Relaxed structures from a DFT study of Hf on Si's site at the 90° Shockley partial in Si (Fd-3m)

They can include metastable forms and reference structures, such as a clean host or a free molecule. Learned potentials proposed many of the starting structures, and made any amorphous part.

The defect in the dipole's cell (HfSi575, charge +2), relaxed in r2SCAN:
576
Lattice="18.8433 -18.9121 -0.0004 21.0148 18.9121 -0.0003 0 0 15.3992" pbc="T T T"
Si 16.451 -13 0.043
Si 23.085 -12.995 0.047
Si 18.668 -12.211 0.038
Si 25.259 -12.16 0.039
Si 11.927 -9.867 0.027
Si 18.633 -9.849 -0.002
Si 7.481 -6.667 0.047
Si 9.709 -5.797 0.044
Si 30.712 5.768 0.04
Si 32.943 6.642 0.042
Si 28.499 9.843 0.027
Si 21.756 12.21 0.036
Si 17.332 13.014 0.029
Si 23.975 12.992 0.046
Si 21.013 -16.157 0.1
Si 16.552 -15.361 0.082
Si 9.7 -3.38 0.067
Si 31.767 -2.855 0.097
Si 5.074 -2.755 0.107
Si 35.351 2.742 0.09
Si 8.655 2.897 0.13
Si 30.701 3.345 0.052
Si 4.35 3.563 0.102
Si 17.216 15.366 0.071
Si 23.874 15.353 0.089
Si 19.406 16.161 0.083
Si 37.917 -0.397 0.159
Si 2.494 0.397 0.189
Si 35.64 0.386 0.195
Si 4.75 -0.398 0.259
Si 31.287 -0.592 0.531
Si 9.1 0.619 0.53
Si 11.368 0.63 1.424
Si 29.026 -0.613 1.464
Si 15.744 -0.394 1.694
Si 26.421 -3.593 1.825
Si 13.149 -3.478 1.824
Si 19.888 -3.543 1.838
Si 28.632 -2.899 1.805
Si 15.447 -2.742 1.822
Si 22.12 -2.74 1.835
Si 22.374 -0.387 1.79
Si 18.005 0.399 1.762
Si 24.616 0.412 1.762
Si 18.285 2.752 1.818
Si 24.959 2.753 1.841
Si 11.782 2.914 1.782
Si 20.522 3.55 1.831
Si 13.995 3.605 1.801
Si 14.054 5.946 1.841
Si 15.292 -9.845 1.927
Si 21.943 -9.848 1.921
Si 28.521 -9.796 1.87
Si 17.522 -9.06 1.918
Si 24.14 -9.042 1.912
Si 30.736 -6.784 1.867
Si 17.553 -6.695 1.879
Si 24.158 -6.698 1.875
Si 13.084 -5.86 1.878
Si 19.784 -5.905 1.873
Si 26.363 -5.929 1.854
Si 27.256 3.496 1.853
Si 20.632 5.911 1.868
Si 27.332 5.869 1.892
Si 16.255 6.73 1.855
Si 22.866 6.697 1.88
Si 9.69 6.801 1.862
Si 16.269 9.083 1.886
Si 22.901 9.061 1.917
Si 11.906 9.814 1.869
Si 25.134 9.839 1.928
Si 18.475 9.861 1.91
Si 18.434 12.217 1.949
Si 17.694 -16.149 2.012
Si 19.896 -15.357 2.014
Si 13.09 -13.025 1.973
Si 19.784 -12.999 1.969
Si 15.316 -12.216 1.961
Si 21.984 -12.205 1.964
Si 10.816 -9.036 1.954
Si 10.829 -6.63 1.958
Si 32.912 -5.96 1.951
Si 6.325 -5.897 1.978
Si 32.847 -3.631 2.009
Si 6.252 -3.523 2.017
Si 34.984 -2.757 2.019
Si 8.473 -2.656 2.027
Si 31.954 2.651 2.012
Si 5.448 2.764 2.036
Si 34.177 3.517 2.001
Si 7.577 3.66 2.042
Si 7.511 5.991 1.971
Si 29.595 6.619 1.953
Si 29.612 9.024 1.954
Si 25.113 12.211 1.964
Si 20.638 13.002 1.962
Si 20.525 15.36 2.003
Si 22.731 16.146 2.016
Si 1.406 -0.406 2.096
Si 39.003 0.4 2.08
Si 34.61 -0.413 2.17
Si 5.824 0.417 2.202
Si 8.1 -0.317 2.389
Si 32.331 0.322 2.372
Si 12.377 -0.305 3.42
Si 28.039 0.317 3.466
Si 25.746 -0.397 3.628
Si 14.67 0.41 3.595
Si 29.644 -3.74 3.749
Si 25.417 -2.74 3.739
Si 12.027 -2.649 3.741
Si 19.071 -0.396 3.702
Si 21.321 0.411 3.719
Si 14.999 2.756 3.72
Si 17.219 3.553 3.744
Si 10.778 3.759 3.733
Si 18.637 -9.843 3.848
Si 25.226 -9.824 3.842
Si 14.169 -9.053 3.847
Si 20.852 -9.051 3.84
Si 27.423 -9.046 3.796
Si 14.197 -6.671 3.809
Si 20.881 -6.69 3.802
Si 27.424 -6.727 3.781
Si 29.643 -6.044 3.778
Si 16.449 -5.904 3.798
Si 23.095 -5.888 3.795
Si 16.547 -3.539 3.755
Si 23.197 -3.53 3.759
Si 18.804 -2.75 3.758
Si 28.397 2.658 3.754
Si 21.604 2.763 3.76
Si 23.864 3.552 3.769
Si 17.318 5.917 3.782
Si 23.97 5.914 3.806
Si 10.782 6.064 3.776
Si 13.001 6.746 3.773
Si 19.539 6.7 3.795
Si 26.223 6.679 3.819
Si 13.001 9.067 3.796
Si 19.57 9.06 3.831
Si 15.197 9.85 3.83
Si 21.788 9.846 3.845
Si 21.016 -16.156 3.944
Si 16.561 -15.353 3.929
Si 16.457 -12.992 3.891
Si 23.086 -12.994 3.895
Si 18.673 -12.206 3.887
Si 25.26 -12.159 3.888
Si 11.931 -9.854 3.879
Si 7.48 -6.663 3.899
Si 9.709 -5.796 3.895
Si 9.7 -3.379 3.917
Si 35.361 2.755 3.937
Si 30.728 3.384 3.902
Si 4.351 3.564 3.949
Si 30.719 5.795 3.889
Si 32.951 6.66 3.892
Si 26.257 9.057 3.854
Si 28.497 9.851 3.879
Si 15.164 12.184 3.873
Si 21.756 12.208 3.881
Si 17.344 13.004 3.884
Si 23.975 12.989 3.893
Si 17.24 15.357 3.934
Si 23.874 15.35 3.933
Si 19.423 16.158 3.941
Si 31.774 -2.875 3.955
Si 5.075 -2.758 3.952
Si 37.951 -0.396 4.021
Si 2.503 0.399 4.017
Si 8.653 2.894 3.98
Si 4.754 -0.4 4.097
Si 35.688 0.399 4.069
Si 31.333 -0.602 4.36
Si 9.096 0.616 4.382
Si 29.08 -0.612 5.31
Si 11.364 0.629 5.276
Si 15.741 -0.394 5.548
Si 22.425 -0.385 5.628
Si 18 0.402 5.618
Si 24.695 0.402 5.586
Si 11.78 2.912 5.634
Si 28.521 -9.793 5.719
Si 30.735 -6.774 5.717
Si 17.558 -6.691 5.728
Si 24.165 -6.691 5.724
Si 13.085 -5.858 5.729
Si 19.79 -5.9 5.722
Si 26.371 -5.921 5.701
Si 26.434 -3.583 5.668
Si 13.148 -3.476 5.676
Si 19.898 -3.538 5.685
Si 28.649 -2.892 5.651
Si 15.446 -2.741 5.673
Si 22.133 -2.735 5.679
Si 24.977 2.749 5.684
Si 18.283 2.755 5.669
Si 27.276 3.483 5.685
Si 13.992 3.604 5.653
Si 20.521 3.552 5.687
Si 14.053 5.945 5.697
Si 20.63 5.913 5.721
Si 27.341 5.862 5.736
Si 16.256 6.722 5.717
Si 22.864 6.698 5.734
Si 9.69 6.802 5.712
Si 11.904 9.821 5.718
Si 13.098 -13.016 5.821
Si 19.791 -12.993 5.818
Si 15.324 -12.21 5.811
Si 21.99 -12.199 5.813
Si 15.296 -9.839 5.776
Si 21.948 -9.843 5.77
Si 17.527 -9.056 5.768
Si 10.817 -9.031 5.805
Si 24.145 -9.036 5.761
Si 10.829 -6.627 5.809
Si 32.917 -5.966 5.807
Si 6.323 -5.895 5.83
Si 7.511 5.991 5.821
Si 29.599 6.628 5.803
Si 29.613 9.03 5.805
Si 16.274 9.071 5.759
Si 22.9 9.063 5.77
Si 25.133 9.842 5.784
Si 18.48 9.852 5.761
Si 18.445 12.205 5.799
Si 25.11 12.213 5.817
Si 20.647 12.996 5.813
Si 17.709 -16.142 5.857
Si 19.907 -15.35 5.861
Si 32.853 -3.635 5.869
Si 6.249 -3.522 5.868
Si 34.992 -2.76 5.87
Si 8.47 -2.655 5.878
Si 1.449 -0.404 5.935
Si 39.074 0.414 5.908
Si 31.969 2.668 5.856
Si 5.444 2.764 5.886
Si 34.193 3.526 5.851
Si 7.574 3.66 5.891
Si 20.541 15.353 5.854
Si 22.744 16.144 5.865
Si 34.634 -0.412 6.024
Si 5.812 0.416 6.052
Si 8.092 -0.317 6.24
Si 32.348 0.337 6.201
Si 12.373 -0.307 7.271
Si 28.101 0.318 7.333
Si 14.664 0.408 7.446
Si 19.089 -0.395 7.546
Si 25.793 -0.4 7.484
Si 27.427 -9.04 7.645
Si 27.429 -6.72 7.63
Si 29.648 -6.031 7.632
Si 16.451 -5.904 7.647
Si 23.101 -5.884 7.644
Si 29.651 -3.724 7.604
Si 16.551 -3.538 7.604
Si 23.204 -3.526 7.606
Si 12.024 -2.65 7.592
Si 18.811 -2.749 7.605
Si 25.428 -2.738 7.585
Si 21.351 0.406 7.558
Si 28.418 2.661 7.595
Si 14.997 2.753 7.571
Si 21.615 2.759 7.609
Si 17.217 3.548 7.596
Si 23.88 3.54 7.617
Si 10.777 3.763 7.584
Si 17.321 5.909 7.638
Si 10.781 6.069 7.628
Si 19.538 6.702 7.649
Si 12.999 6.756 7.625
Si 16.466 -12.986 7.739
Si 23.087 -12.992 7.746
Si 18.681 -12.2 7.737
Si 25.261 -12.156 7.739
Si 11.934 -9.854 7.729
Si 18.642 -9.839 7.698
Si 25.229 -9.821 7.692
Si 14.171 -9.052 7.697
Si 20.856 -9.047 7.69
Si 14.198 -6.67 7.658
Si 20.886 -6.686 7.652
Si 9.708 -5.796 7.746
Si 30.74 3.388 7.748
Si 30.727 5.798 7.735
Si 23.974 5.905 7.655
Si 26.23 6.664 7.668
Si 32.958 6.659 7.742
Si 26.259 9.048 7.705
Si 12.998 9.081 7.65
Si 19.571 9.063 7.687
Si 21.788 9.849 7.698
Si 28.497 9.849 7.731
Si 15.191 9.871 7.691
Si 15.153 12.215 7.748
Si 21.757 12.21 7.737
Si 17.35 12.992 7.728
Si 23.975 12.993 7.747
Si 21.015 -16.155 7.797
Si 16.578 -15.345 7.777
Si 7.478 -6.663 7.751
Si 9.697 -3.379 7.768
Si 31.791 -2.879 7.822
Si 5.075 -2.754 7.806
Si 38.034 -0.393 7.831
Si 35.819 0.422 7.843
Si 35.385 2.76 7.78
Si 8.652 2.897 7.83
Si 4.351 3.565 7.801
Si 17.251 15.338 7.775
Si 23.876 15.354 7.788
Si 19.433 16.153 7.785
Si 2.494 0.399 7.882
Si 4.749 -0.398 7.957
Si 31.407 -0.589 8.208
Si 9.093 0.618 8.232
Si 11.361 0.629 9.125
Si 29.128 -0.626 9.201
Si 15.742 -0.395 9.393
Si 24.717 0.39 9.438
Si 26.434 -3.583 9.515
Si 13.148 -3.478 9.525
Si 19.9 -3.539 9.534
Si 28.649 -2.899 9.521
Si 15.446 -2.743 9.521
Si 22.138 -2.738 9.529
Si 22.436 -0.39 9.479
Si 18.003 0.398 9.458
Si 24.989 2.738 9.539
Si 18.285 2.75 9.517
Si 11.778 2.912 9.483
Si 27.295 3.459 9.531
Si 13.991 3.604 9.502
Si 20.522 3.551 9.532
Si 14.053 5.945 9.544
Si 15.294 -9.845 9.626
Si 21.949 -9.844 9.621
Si 28.525 -9.781 9.571
Si 17.525 -9.059 9.617
Si 24.146 -9.035 9.611
Si 17.557 -6.693 9.577
Si 24.167 -6.691 9.574
Si 30.738 -6.745 9.578
Si 13.084 -5.861 9.579
Si 19.79 -5.902 9.571
Si 26.373 -5.919 9.551
Si 27.345 5.845 9.591
Si 20.632 5.912 9.569
Si 29.597 6.618 9.646
Si 16.255 6.722 9.565
Si 22.865 6.697 9.58
Si 9.691 6.812 9.563
Si 16.274 9.072 9.607
Si 22.901 9.062 9.619
Si 11.905 9.844 9.572
Si 25.133 9.841 9.631
Si 18.478 9.858 9.615
Si 17.704 -16.146 9.713
Si 19.904 -15.353 9.715
Si 13.099 -13.034 9.668
Si 19.789 -12.995 9.67
Si 15.325 -12.219 9.66
Si 21.989 -12.2 9.665
Si 10.817 -9.035 9.655
Si 10.829 -6.629 9.659
Si 6.323 -5.894 9.681
Si 32.904 -5.892 9.678
Si 6.25 -3.52 9.72
Si 34.992 -2.8 9.702
Si 8.47 -2.654 9.729
Si 32.009 2.591 9.652
Si 5.446 2.767 9.737
Si 34.21 3.503 9.708
Si 7.576 3.664 9.742
Si 7.513 5.997 9.671
Si 29.614 9.026 9.657
Si 18.441 12.214 9.658
Si 25.111 12.214 9.666
Si 20.644 13.001 9.666
Si 20.537 15.359 9.71
Si 22.74 16.148 9.72
Si 32.786 -3.541 9.812
Si 1.424 -0.402 9.804
Si 34.886 -0.442 9.785
Si 39.033 0.406 9.793
Si 32.703 0.275 9.899
Si 5.814 0.418 9.906
Si 8.093 -0.316 10.092
Si 12.375 -0.307 11.119
Si 28.049 0.256 11.225
Si 14.667 0.408 11.292
Si 12.025 -2.65 11.441
Si 19.079 -0.398 11.388
Si 25.752 -0.45 11.363
Si 21.335 0.407 11.394
Si 14.999 2.754 11.419
Si 17.219 3.547 11.444
Si 10.777 3.763 11.433
Si 18.635 -9.846 11.548
Si 25.236 -9.81 11.542
Si 14.167 -9.062 11.547
Si 20.851 -9.054 11.54
Si 27.435 -9.016 11.495
Si 14.195 -6.677 11.508
Si 20.879 -6.694 11.502
Si 27.444 -6.689 11.484
Si 29.659 -5.96 11.486
Si 16.448 -5.909 11.497
Si 23.095 -5.896 11.495
Si 29.713 -3.636 11.473
Si 16.548 -3.542 11.452
Si 23.194 -3.54 11.46
Si 18.808 -2.753 11.453
Si 25.425 -2.784 11.451
Si 28.405 2.613 11.461
Si 21.611 2.759 11.453
Si 23.874 3.543 11.459
Si 17.322 5.909 11.485
Si 23.973 5.907 11.5
Si 10.781 6.069 11.475
Si 19.539 6.702 11.497
Si 26.227 6.668 11.512
Si 12.999 6.753 11.472
Si 12.999 9.076 11.493
Si 19.571 9.063 11.536
Si 21.788 9.849 11.547
Si 15.19 9.87 11.534
Si 21.015 -16.153 11.65
Si 16.568 -15.358 11.632
Si 16.455 -12.997 11.593
Si 23.09 -12.988 11.596
Si 18.672 -12.209 11.589
Si 25.265 -12.148 11.589
Si 11.928 -9.865 11.577
Si 7.479 -6.664 11.6
Si 9.708 -5.796 11.595
Si 9.698 -3.379 11.618
Si 31.68 -2.379 11.595
Hf 30.802 0.453 11.623
Si 35.374 2.734 11.64
Si 30.771 3.346 11.587
Si 30.722 5.788 11.578
Si 32.959 6.64 11.59
Si 26.259 9.05 11.55
Si 28.497 9.848 11.58
Si 15.147 12.214 11.581
Si 21.757 12.211 11.586
Si 17.34 13.007 11.587
Si 23.975 12.993 11.596
Si 17.236 15.359 11.638
Si 23.874 15.355 11.639
Si 19.424 16.158 11.642
Si 5.074 -2.754 11.657
Si 37.972 -0.395 11.737
Si 2.493 0.4 11.738
Si 8.653 2.897 11.68
Si 4.353 3.568 11.652
Si 4.748 -0.397 11.808
Si 35.716 0.386 11.79
Si 9.095 0.618 12.082
Si 11.364 0.629 12.974
Si 15.743 -0.396 13.241
Si 29.023 -0.602 13.269
Si 22.401 -0.392 13.314
Si 18.003 0.398 13.306
Si 24.661 0.397 13.286
Si 11.78 2.913 13.332
Si 28.523 -9.783 13.416
Si 30.732 -6.756 13.404
Si 17.552 -6.7 13.427
Si 24.157 -6.702 13.427
Si 13.084 -5.862 13.427
Si 19.784 -5.908 13.421
Si 26.361 -5.933 13.409
Si 26.426 -3.602 13.395
Si 13.148 -3.479 13.373
Si 19.892 -3.544 13.383
Si 32.748 -3.468 13.446
Si 28.629 -2.897 13.387
Si 15.446 -2.744 13.37
Si 22.127 -2.743 13.379
Si 24.972 2.742 13.378
Si 18.286 2.75 13.366
Si 27.277 3.464 13.395
Si 13.993 3.604 13.351
Si 20.522 3.55 13.379
Si 27.339 5.848 13.428
Si 14.054 5.945 13.392
Si 20.632 5.912 13.418
Si 16.256 6.722 13.413
Si 22.866 6.698 13.428
Si 9.691 6.811 13.41
Si 16.273 9.072 13.45
Si 11.906 9.836 13.412
Si 13.077 -13.059 13.524
Si 19.786 -12.999 13.52
Si 15.307 -12.235 13.512
Si 21.986 -12.205 13.514
Si 15.285 -9.857 13.477
Si 21.943 -9.849 13.47
Si 17.517 -9.068 13.467
Si 10.816 -9.039 13.504
Si 24.14 -9.044 13.462
Si 10.829 -6.632 13.507
Si 6.324 -5.894 13.53
Si 32.873 -5.843 13.462
Si 34.172 3.469 13.544
Si 7.513 5.996 13.52
Si 29.597 6.604 13.505
Si 29.615 9.017 13.5
Si 22.901 9.062 13.467
Si 25.133 9.841 13.479
Si 18.477 9.86 13.464
Si 18.439 12.216 13.505
Si 25.111 12.213 13.515
Si 20.643 13.001 13.516
Si 17.699 -16.149 13.568
Si 19.9 -15.356 13.566
Si 6.25 -3.521 13.569
Si 8.471 -2.654 13.578
Si 34.951 -2.749 13.553
Si 31.948 2.572 13.583
Si 5.447 2.766 13.588
Si 7.576 3.663 13.592
Si 20.533 15.358 13.56
Si 22.737 16.147 13.571
Si 1.424 -0.404 13.658
Si 34.533 -0.416 13.686
Si 39.034 0.405 13.655
Si 32.167 0.172 13.838
Si 5.815 0.418 13.757
Si 8.094 -0.316 13.941
Si 12.377 -0.307 14.968
Si 27.881 0.33 15.089
Si 14.67 0.407 15.143
Si 19.077 -0.398 15.24
Si 25.647 -0.407 15.229
Si 21.332 0.407 15.249
Si 27.423 -9.048 15.346
Si 27.422 -6.731 15.335
Si 29.643 -6.053 15.333
Si 16.447 -5.908 15.347
Si 23.087 -5.896 15.345
Si 29.646 -3.753 15.314
Si 16.547 -3.542 15.302
Si 23.181 -3.54 15.314
Si 18.807 -2.752 15.304
Si 25.396 -2.756 15.299
Si 12.027 -2.651 15.29
Si 28.36 2.65 15.33
Si 15 2.754 15.268
Si 21.609 2.759 15.303
Si 17.22 3.547 15.293
Si 23.871 3.545 15.309
Si 10.78 3.764 15.282
Si 17.322 5.908 15.333
Si 23.972 5.908 15.349
Si 10.783 6.07 15.323
Si 19.539 6.701 15.346
Si 13.001 6.755 15.319
Si 12.998 9.078 15.338
Si 25.225 -9.826 15.392
Si 14.165 -9.06 15.396
Si 20.848 -9.056 15.389
Si 14.195 -6.676 15.357
Si 20.875 -6.696 15.352
Si 26.228 6.667 15.361
Si 26.259 9.049 15.397
Si 19.571 9.063 15.384
Si 21.788 9.848 15.396
Si 15.183 9.892 15.361
Si 15.133 12.245 15.383
